Computed values

[HSE06] MgB₁₃H₁₁ in C2/m, no. 12: calculated minimum direct energy gap = 5.35 eV
[r2SCAN] FeIr2Be in Fm-3m: maximum local moment m_max = 3.28 μB, saturation magnetization = 0.98 T, spin polarization ratio at the Fermi energy (absolute value) = 77 %, min(E_non-FM) − E_FM = 115 meV per magnetic atom
[r2SCAN] CaZnHf₂N₄ in R-3m, no. 166: heat of formation = -1.4 eV/atom
[r2SCAN] SnSi₆ in C2/m, no. 12: calculated density = 3.07 g/cc, energy relative to the most stable decomposition products = 42 meV per atom, atomisation energy per atom = 4.42 eV/atom, total DOS at the Fermi energy = 0.03 per eV per atom
[r2SCAN] Fe3RhAl4 in P4/mmm, (104) surface: WF = 4.6 eV
[r2SCAN] LiSi₂N₃ in Imm2, no. 44: bulk elastic modulus = 167 GPa
[HSE06] AsCl₅ in P4/nmm, no. 129: calculated bandgap energy = 2.5 eV
[r²SCAN+U+rVV10] Co₈TeO₁₀ in I-4m2, no. 119: calculated density = 5.30 g/cc, energy relative to the most stable decomposition products = 157 meV per atom